{"compound": "epsilon-Ni3N", "method": "DFT (PBE)", "lattice constant a [angstrom]": 4.612, "cell parameter along the c axis [angstrom]": 4.299, "density [g/cc]": 7.969, "mean distance to the closest neighbouring atom [angstrom]": 1.882, "shortest nearest-neighbor distance [angstrom]": 1.882, "observed": "a = 4.616, c = 4.298 Å (hexagonal); Ni3N (hexagonal, P6322): density 7.66 g/cm³"}
{"compound": "SiGe", "space_group": "P3m1", "system": "Sn substituting for Ge (site 2 of 6), 1 in 18", "method": "DFT (LDA)", "lattice constant a [angstrom]": 3.892, "cell parameter along the c axis [angstrom]": 19.31, "average distance from the dopant site to its 4 nearest neighbors [angstrom]": 2.529, "change in average atomic volume [%]": 1.383}
{"compound": "CuSn4", "space_group": "No. 68", "method": "DFT (PBEsol)", "lattice constant a [angstrom]": 6.288, "b-axis length [angstrom]": 11.82, "cell parameter along the c axis [angstrom]": 6.279, "density [g/cc]": 7.661, "mean distance to the closest neighbouring atom [angstrom]": 2.754, "average distance between Cu and its 8 nearest neighbours [angstrom]": 2.762}
{"compound": "PdTiMoS6", "space_group": "No. 8", "method": "PBE+D3(BJ)", "lattice constant a [angstrom]": 11.38, "b-axis length [angstrom]": 3.148, "cell parameter along the c axis [angstrom]": 9.624, "density [g/cc]": 4.659, "mean distance to the closest neighbouring atom [angstrom]": 2.378, "β (conventional cell) [degrees]": 113.8}
{"compound": "NiCuAl2", "space_group": "No. 123", "system": "gallium-for-aluminum substitution, 25% Ga", "method": "DFT (PBE)", "lattice constant a [angstrom]": 2.930, "cell parameter along the c axis [angstrom]": 5.950, "average distance from the dopant site to its 14 nearest neighbors [angstrom]": 2.728, "change in average atomic volume [%]": 0.676}
{"compound": "Ge4Si3C3", "space_group": "No. 8", "system": "arsenic-for-germanium substitution (site 3 of 4), 1 in 12", "method": "DFT (PBEsol)", "lattice constant a [angstrom]": 5.932, "b-axis length [angstrom]": 3.423, "cell parameter along the c axis [angstrom]": 14.90, "average distance from the dopant site to its 4 nearest neighbors [angstrom]": 2.135, "change in average atomic volume [%]": 2.129}
{"compound": "MnFePtNi5", "space_group": "Pmm2", "method": "DFT (PBE)", "lattice constant a [angstrom]": 3.643, "b-axis length [angstrom]": 7.215, "cell parameter along the c axis [angstrom]": 7.281}
{"compound": "Al2CS", "space_group": "No. 160", "method": "DFT (PBE)", "lattice constant a [angstrom]": 3.460, "cell parameter along the c axis [angstrom]": 18.23, "density [g/cc]": 2.584, "mean distance to the closest neighbouring atom [angstrom]": 2.047, "shortest nearest-neighbor distance [angstrom]": 1.917}